With r²SCAN+U, we obtain for K2ScCrO4 [P2/m] a magnitude of CQ(Cr) of 5.10 MHz and a highest ν_NQR(Cr) of 2.58 MHz.